Calculated properties

Calculations on CoPt6In in P4/mmm (+1% biaxial strain in the (001) plane, other dimensions held) with DFT-PBEsol (remark: not the ground state) yield a DOS within ~0.2 eV of EF of 1.185 states/eV per atom, a spin polarisation near the Fermi level of -24.69 %, a maximum spin magnetic moment on a single atom of 2.100 μ_B, a magneto-crystalline anisotropy energy per atom (positive values indicate an easy axis) of 0.026 meV atom⁻¹, a uniaxial magnetocrystalline anisotropy constant Ku (positive for easy axis) of 0.275 MJ/m³ and a M_orb for the most magnetic atomic species of 0.023 μ_B.
With rev-vdW-DF2, we obtain for W3CrO12 in Cm (remark: doubtful: the cells may differ in a second way, such as a distortion that only some of them made, so their differences needn't come from the stated change) an electron effective mass m* of 0.86 m_e.
Calculations on antiperovskite Sr3SnO in Pm-3m with GAM yield a longitudinal sound velocity vl (polycrystalline) of 4.118 km/s, a vt (polycrystal) of 2.567 km/s and an elastic-constant Debye temperature TD of 274.2 K.
Calculations on Ta3NbO6 in P-1 (uniaxial strain ∥ [100]: +2.4%, transverse dimensions constant) with DFT-r2SCAN yield a theoretical smallest valence-to-conduction band gap at the same k-point of 0.682 eV.
Calculations on Nb3Co3Cu4 in P3m1 with PET-OMat-S (machine-learned potential) (remark: without LO-TO splitting) yield a top zone-centre optical mode of 270 cm^-1.
Calculations on Cu2GeTe3 in Imm2 with DFT-r2SCAN yield a formation energy from the elements of -0.1 eV atom⁻¹. Experiment gives Cu2GeTe3 (phase not stated) a formation enthalpy of -92 kJ/mol (298 K, EMF).
Calculations on YTaO4 in P21 with DFT-r2SCAN yield a relative energy vs. the P2/c polymorph of 85.52 meV atom⁻¹.
Calculations on a sheet of NbSe2Cl2 with DFT-PBEsol yield an E_vac − E_VBM of 5.2 eV.
With evGW@r2SCAN, we obtain for GeS2 in P21/c a theoretical Eg of 4.1 eV. When GeS2 (phase not stated) is measured, the band gap is 3.4 eV.
With PET-OMat-S (machine-learned potential), we obtain for Cd2LaAuTe4 in P2/m an average volume per atom of 30 Å³ per atom.
Calculations on WGa in I41/amd with DFT-PBEsol yield a DOS within ~0.2 eV of EF of 0.545 states/eV per atom.
Calculations on Li2N2C2SO in Pm with TASK (remark: doubtful) yield a mh* (harmonic average over directions) of 1.049 m_e.